Calculated properties

ScZr3C (space group Pm-3m)
functional: GGA-PBEsol
lowest zone-centre optic mode frequency (negative when imaginary): 136.8 1/cm

ZrMnCoGe (space group F-43m), +3% biaxial strain in the (001) plane
functional: SevenNet-0 (machine-learned potential)
lowest zone-centre optic mode frequency (negative when imaginary): 79.08 1/cm

barium disilicide (space group P6/mmm), +0.5% uniaxial strain along [11-20]
functional: BEEF-vdW
lowest zone-centre optic mode frequency (negative when imaginary): -85.41 1/cm

LuBiO2I2 (space group P4mm)
functional: HSE06+D3(BJ)
lowest zone-centre optic mode frequency (negative when imaginary): 53.35 1/cm

Pt5IrSi3 (space group Amm2)
functional: PET-OMat-S (machine-learned potential)
lowest zone-centre optic mode frequency (negative when imaginary): 43.52 1/cm

LaPd2In (space group R-3m)
functional: PET-OMAD-S (machine-learned potential)
lowest zone-centre optic mode frequency (negative when imaginary): 58.00 1/cm

LaNi2Si2 (space group I4/mmm)
functional: CHGNet 0.3.0 (machine-learned potential)
lowest zone-centre optic mode frequency (negative when imaginary): 62.00 1/cm

Lu3H3I2ClBr3 (space group Cm)
functional: r²SCAN+D3(BJ)
lowest zone-centre optic mode frequency (negative when imaginary): 82.41 1/cm